Computed values

- intermetallic PtCu2, (001) surface slab, roughly 11 Å in thickness, outermost Cu sites occupied by Ni: HSEsol (remark: doubtful) E_vac − E_F 5.49 eV
- intermetallic TiAl5 in C2/m, no. 12, substitutional In on the Al site (site 1 of 3), 1-in-30 replacement: DFT-HSE06 substitutional energy 0.79 eV
- tungsten titanium iridium oxide WTi2IrO8 in Cmm2, no. 35: DFT-PBEsol near-Fermi-level density of states (DOS, window half-width ≈ 0.4 eV) 0.196 states/eV per atom
- intermetallic Ba2Ca3Ag2 in C2/m, no. 12: WC near-Fermi-level density of states (DOS, window half-width ≈ 0.2 eV) 0.911 states/eV per atom
- Fe3As in Pm-3m, (111) surface, 4.1 Å film: DFT (LDA) net magnetization 1.46 μ_B/atom
- Hf2S3Se in P-3m1, sheet, 1 layer: rev-vdW-DF2 calculated bandgap 0.91 eV
- niobium vanadium germanide Nb2VGe6 in C222, no. 21: PET-OMat-S (machine-learned potential) formation enthalpy -0.27 eV atom⁻¹
- intermetallic Sr2Pd2Bi3, (100) surface slab, approximately 11 Å thick, indexed in the ordered unit cell, with P on the outermost Bi sites: DFT-PBEsol average distance from each atom to its closest neighbor 2.757 Å, thickness excluding van der Waals radii 8.047 Å, shortest interatomic distance between a substituted site and the remainder of the film 2.387 Å
- titanium indium oxide Ti6In2O in P-3m1, no. 164: MACE-MPA-0 (machine-learned potential) (remark: doubtful: the cell is unstable against strain in DFT) bulk modulus 124 GPa
- intermetallic W2Al5 in P4/mbm, no. 127: DFT-PBEsol elastic tensor component C33 410.4 GPa, elastic tensor component C44 58.27 GPa, VRH Poisson's ratio 0.266, longitudinal wave velocity of the polycrystalline aggregate 5.964 km/s, polycrystalline transverse sound velocity 3.369 km/s, θ_D^el 441.8 K
- (110)-oriented intermetallic Rh5Cu surface in P4/mmm, no. 123, 3.8 Å thin film: DFT-HSE06 (remark: doubtful: it includes the strain energy of another functional's geometry) γ_surf 2.50 J/m²
- silver chromium telluride AgCrTe2 in R-3m, no. 166, (10-10) face, 3.4 Å thin film: DFT-HSE06 (remark: doubtful) E_vac − E_F 5.15 eV
- intermetallic Pd3Al in Pm-3m, no. 221: EAM (force field) Hill shear modulus 43.30 GPa, modulus of elasticity (Hill average) 118.7 GPa, elastic tensor component C11 188.6 GPa, elastic tensor component C12 135.0 GPa, elastic tensor component C44 59.71 GPa, VRH Poisson's ratio 0.371
- InAt3 in C2/m, no. 12: HSE06+D3 CBM effective mass 0.19 m_0
- MoIr2Al8 in Immm, neutral Al-on-Ir antisite, 44-atom cell: DFT-r2SCAN mean outward relaxation of the nearest neighbours around the defect 0.084 Å, max. displacement of host atoms 0.115 Å
- tantalum silicide Ta2Si in I4/mcm, no. 140, substitutional Mg on the Si site, 12.5% Mg substitution: DFT-HSE06 near-Fermi-level density of states (DOS, window half-width ≈ 0.4 eV) 0.448 states/eV per atom
- Cu2HgGeS3Te in Cm, no. 8: DFT-HSE06 calculated widest band gap in the vicinity of the Fermi level 0.855 eV, calculated HOMO-LUMO energy gap ΔE_HL 0.855 eV
- scandium indium nitride Sc2InN3 in C2/c, no. 15, (010) face, 4.8 Å thin film: HISS calculated lowest direct band-gap energy E_dir 0.873 eV
- Na2ZrGe2O7 in P-1, no. 2, substitutional N on the O site (site 4 of 7), 1-in-14 replacement: DFT-PBEsol net spin magnetization integrated over the cell 1 μ_B, largest on-site spin moment 0.609 μ_B
- Ba3Sr3Ir3AlGa2 in Cm, no. 8: optB86b-vdW (remark: doubtful: it includes the strain energy of another functional's geometry) energy of mixing ΔE_mix (reference states: BaSrIrGa and BaSrIrAl, both in space group R3m) -1.524 meV per atom
- intermetallic Ag4Zn in C2/m, no. 12, substitutional Mg on the Zn site, 1-in-7 replacement: DFT-HSE06 near-Fermi-level density of states (DOS, window half-width ≈ 0.4 eV) 0.236 states/eV per atom
- Pt2Pd2Ni5 in C2/m, (001) surface, 11.0 Å film: DFT-PBEsol γ_surf 2.05 J/m²
- Ge5Si5C2 in P1, neutral C vacancy (next to 1 Ge and 3 Si), 24-atom cell: r2SCAN+SOC near-Fermi-level density of states (DOS, window half-width ≈ 0.4 eV) 0.174 states/eV per atom
- (010)-oriented intermetallic Pd3NiZn2 surface in Cmmm, no. 65, 12.7 Å thin film: DFT-PBEsol average distance from each atom to its closest neighbor 2.551 Å, vertical distance between the film's topmost and bottommost nuclei 10.79 Å, minimum nearest-neighbour distance 2.539 Å